DFT results

compound & symmetry & functional & result & measured \\
\hline
cubic SnSi$_{3}$C$_{4}$ & No. 215 & DFT (PBEsol) & D$_{calc}$ 4.505 g/cm^3; mean nearest-neighbour distance 1.939 Å; unit-cell parameter a 4.523 Å; average distance from Si to its 4 nearest neighbors 1.915 Å; average distance from Sn to its 4 nearest neighbors 2.104 Å & - \\
trigonal Sc$_{2}$Ge$_{2}$Se$_{2}$S$_{3}$ & No. 156 & rev-vdW-DF2 & D$_{calc}$ 4.155 g/cm^3; mean nearest-neighbour distance 2.643 Å; unit-cell parameter a 3.821 Å; c 15.46 Å; average distance from Se to its 3 nearest neighbors 2.697 Å; average distance from S to its 3 nearest neighbors 2.637 Å & - \\
rhombohedral AsP$_{3}$ & No. 166 & r2SCAN+D3(BJ) & D$_{calc}$ 3.960 g/cm^3; mean nearest-neighbour distance 2.302 Å; unit-cell parameter a 7.068 Å; c 9.762 Å; average distance from As to its 3 nearest neighbors 2.443 Å; average distance from P to its 3 nearest neighbors 2.318 Å & - \\
cubic Y$_{4}$P$_{2}$S$_{3}$ & No. 215 & DFT (PBE) & D$_{calc}$ 3.212 g/cm^3; mean nearest-neighbour distance 2.675 Å; unit-cell parameter a 6.428 Å; average distance from S to its 4 nearest neighbors 2.724 Å & - \\
rhombohedral B$_{12}$AsP & No. 160 & DFT (PBEsol) & D$_{calc}$ 3.129 g/cm^3; mean nearest-neighbour distance 1.772 Å; unit-cell parameter a 6.051 Å; c 11.83 Å; average distance from P to its 3 nearest neighbors 1.927 Å; average distance from As to its 3 nearest neighbors 1.979 Å & - \\
monoclinic TiRuV$_{4}$W$_{2}$O$_{20}$ & No. 6 & r2SCAN meta-GGA & D$_{calc}$ 4.041 g/cm^3; mean nearest-neighbour distance 1.742 Å; unit-cell parameter a 6.749 Å; lattice parameter b 5.456 Å; c 11.62 Å; β angle of the conventional unit cell 92.68 deg & - \\
monoclinic Ca$_{2}$ZnCoSi$_{4}$O$_{12}$ & No. 5 & DFT (PBEsol) & D$_{calc}$ 3.837 g/cm^3; mean nearest-neighbour distance 1.733 Å; unit-cell parameter a 9.804 Å; lattice parameter b 8.868 Å; c 5.252 Å; β angle of the conventional unit cell 105.3 deg & - \\
Al8P6SbAs & R3m & DFT (PBEsol) & D$_{calc}$ 2.856 g/cm^3; mean nearest-neighbour distance 2.386 Å; unit-cell parameter a 3.951 Å; c 77.22 Å; average distance from As to its 4 nearest neighbors 2.438 Å; average distance from Sb to its 4 nearest neighbors 2.588 Å & - \\
tetragonal hafnium zirconium tin oxide (Hf$_{2}$ZrSnO$_{8}$) & No. 121 & DFT (PBEsol) & D$_{calc}$ 8.671 g/cm^3; mean nearest-neighbour distance 2.033 Å; unit-cell parameter a 5.053 Å; c 10.42 Å; average distance from Zr to its 4 nearest neighbors 2.145 Å; average distance from Sn to its 4 nearest neighbors 1.987 Å & - \\
monoclinic In$_{3}$Ga$_{3}$As$_{2}$P$_{4}$ & No. 8 & DFT (PBEsol) & D$_{calc}$ 4.858 g/cm^3; mean nearest-neighbour distance 2.425 Å; unit-cell parameter a 7.013 Å; lattice parameter b 12.15 Å; c 7.039 Å; β angle of the conventional unit cell 109.4 deg & - \\
orthorhombic In$_{2}$AlBSb$_{2}$As$_{2}$ & No. 35 & DFT (PBE) & D$_{calc}$ 5.183 g/cm^3; mean nearest-neighbour distance 2.405 Å; average distance from Al to its 4 nearest neighbors 2.616 Å; average distance from B to its 4 nearest neighbors 2.279 Å & - \\
CsRbCd2Br6 & Fm-3m & DFT (PBEsol) & D$_{calc}$ 4.676 g/cm^3; mean nearest-neighbour distance 2.963 Å; unit-cell parameter a 10.94 Å; average distance from Cs to its 12 nearest neighbors 3.869 Å; average distance from Rb to its 12 nearest neighbors 3.869 Å & - \\
monoclinic Cu$_{4}$BiAs$_{2}$PS$_{4}$ & No. 6 & DFT (PBEsol) & D$_{calc}$ 5.475 g/cm^3; mean nearest-neighbour distance 2.264 Å; unit-cell parameter a 5.297 Å; lattice parameter b 3.838 Å; c 11.52 Å; β angle of the conventional unit cell 90.24 deg & - \\
triclinic Zn$_{4}$SnGeSi$_{2}$N$_{8}$ & No. 1 & DFT (PBEsol) & D$_{calc}$ 5.712 g/cm^3; mean nearest-neighbour distance 1.858 Å; unit-cell parameter a 5.180 Å; lattice parameter b 5.430 Å; c 6.419 Å; average distance from Ge to its 4 nearest neighbors 1.866 Å & - \\
zinc-blende GaAs & F-43m & DFT (PBE) & D$_{calc}$ 5.062 g/cm^3; mean nearest-neighbour distance 2.488 Å; average distance from Ga to its 4 nearest neighbors 2.488 Å & density = 5.31 g/cm³ (zincblende, 300 K) \\
rhombohedral Co$_{4}$Sb$_{3}$AsS$_{4}$ & No. 146 & DFT (PBEsol) & D$_{calc}$ 7.224 g/cm^3; mean nearest-neighbour distance 2.325 Å; unit-cell parameter a 8.024 Å; c 9.946 Å; average distance from Sb to its 4 nearest neighbors 2.480 Å; average distance from As to its 4 nearest neighbors 2.393 Å & - \\
Bi₂Sb₂STeSe₄ & Pm, monoclinic & PBE+D3(BJ) & D$_{calc}$ 6.791 g/cm^3; mean nearest-neighbour distance 2.830 Å; unit-cell parameter a 7.112 Å; lattice parameter b 4.096 Å; c 9.849 Å; β angle of the conventional unit cell 104.3 deg & - \\
W2Ta2S3Te3Se2 & P3m1 & rVV10 & D$_{calc}$ 8.270 g/cm^3; mean nearest-neighbour distance 2.602 Å; unit-cell parameter a 3.454 Å; c 26.56 Å; average distance from Se to its 3 nearest neighbors 2.594 Å; average distance from Te to its 3 nearest neighbors 2.796 Å & - \\
monoclinic LaYAg$_{2}$W$_{4}$O$_{16}$ & No. 5 & DFT (PBEsol) & D$_{calc}$ 7.619 g/cm^3; mean nearest-neighbour distance 1.910 Å; unit-cell parameter a 10.02 Å; lattice parameter b 10.91 Å; c 7.241 Å; β angle of the conventional unit cell 127.8 deg & - \\
orthorhombic potassium gold tin germanide (KAu$_{4}$SnGe) & No. 46 & DFT (PBE) & D$_{calc}$ 10.21 g/cm^3; mean nearest-neighbour distance 2.819 Å; unit-cell parameter a 8.203 Å; lattice parameter b 9.006 Å; c 8.966 Å; average distance from Sn to its 8 nearest neighbors 2.943 Å & - \\
orthorhombic yttrium indium nitride (YIn$_{2}$N$_{3}$) & No. 63 & DFT (PBE) & D$_{calc}$ 6.274 g/cm^3; mean nearest-neighbour distance 2.209 Å; unit-cell parameter a 11.61 Å; lattice parameter b 6.675 Å; c 4.928 Å; average distance from In to its 5 nearest neighbors 2.309 Å & - \\
rhombohedral Zn$_{2}$SnSiO$_{6}$ & No. 148 & DFT (PBEsol) & D$_{calc}$ 6.047 g/cm^3; mean nearest-neighbour distance 1.923 Å; unit-cell parameter a 5.029 Å; c 28.10 Å; average distance from Sn to its 6 nearest neighbors 2.050 Å & - \\
monoclinic titanium tin oxide (TiSnO$_{4}$) & No. 14 & DFT (PBEsol) & D$_{calc}$ 6.188 g/cm^3; mean nearest-neighbour distance 1.983 Å; unit-cell parameter a 4.990 Å; lattice parameter b 4.983 Å; c 4.978 Å; β angle of the conventional unit cell 91.20 deg & - \\
orthorhombic AuPTeI & No. 26 & DFT (PBE) & D$_{calc}$ 6.733 g/cm^3; mean nearest-neighbour distance 2.652 Å; unit-cell parameter a 3.838 Å; lattice parameter b 4.577 Å; c 13.55 Å; average distance from Te to its 3 nearest neighbors 2.652 Å & - \\
Sn4Se5S3 & P1 & DFT (PBEsol) & D$_{calc}$ 4.548 g/cm^3; mean nearest-neighbour distance 2.472 Å; unit-cell parameter a 6.626 Å; lattice parameter b 6.658 Å; c 8.226 Å; average distance from S to its 2 nearest neighbors 2.422 Å & - \\
cubic indium gallium phosphide (In$_{3}$GaP$_{4}$) & No. 215 & DFT (PBEsol) & D$_{calc}$ 4.651 g/cm^3; mean nearest-neighbour distance 2.444 Å; unit-cell parameter a 5.770 Å; average distance from In to its 4 nearest neighbors 2.537 Å; average distance from Ga to its 4 nearest neighbors 2.388 Å & - \\
rhombohedral barium strontium silicide (Ba$_{3}$SrSi$_{8}$) & No. 155 & DFT (PBE) & D$_{calc}$ 3.998 g/cm^3; mean nearest-neighbour distance 2.741 Å; unit-cell parameter a 9.457 Å; c 11.65 Å; average distance from Ba to its 8 nearest neighbors 3.391 Å; average distance from Sr to its 8 nearest neighbors 3.337 Å & - \\
orthorhombic Cs$_{2}$Y$_{2}$Hg$_{2}$Se$_{5}$S & No. 38 & r2SCAN meta-GGA & D$_{calc}$ 5.616 g/cm^3; mean nearest-neighbour distance 2.823 Å; unit-cell parameter a 11.01 Å; lattice parameter b 4.261 Å; c 16.04 Å; average distance from Se to its 3 nearest neighbors 2.805 Å & - \\
rhombohedral lanthanum aluminum iron oxide (LaAlFe$_{2}$O$_{6}$) & No. 155 & DFT (PBEsol) & D$_{calc}$ 5.951 g/cm^3; mean nearest-neighbour distance 1.895 Å; unit-cell parameter a 5.200 Å; c 13.35 Å; average distance from La to its 9 nearest neighbors 2.630 Å; average distance from Al to its 9 nearest neighbors 2.407 Å & - \\
Li4Na2HgPb & P4/mmm & r2SCAN meta-GGA & D$_{calc}$ 4.826 g/cm^3; mean nearest-neighbour distance 2.979 Å; average distance from Pb to its 8 nearest neighbors 2.961 Å; average distance from Hg to its 8 nearest neighbors 3.034 Å & - \\
tetragonal ZrSn$_{2}$GeO$_{8}$ & No. 82 & DFT (PBEsol) & D$_{calc}$ 6.717 g/cm^3; mean nearest-neighbour distance 1.933 Å; unit-cell parameter a 4.989 Å; c 10.51 Å; average distance from Zr to its 4 nearest neighbors 2.078 Å; average distance from Sn to its 4 nearest neighbors 2.088 Å & - \\
HfZrSiGeO8 & I-4 & DFT (PBE) & D$_{calc}$ 6.654 g/cm^3; mean nearest-neighbour distance 1.800 Å; unit-cell parameter a 4.837 Å; c 10.63 Å; average distance from Ge to its 4 nearest neighbors 1.786 Å; average distance from Si to its 4 nearest neighbors 1.674 Å & - \\